DFT results

ωB97X-D3(BJ) gives gaseous WOF4(OMe2)⁻ (doublet, anion of: (dimethyl ether)tetrafluorooxotungsten) a largest F-W-O angle of 104 degrees and a O-W-O angle of 178 degrees.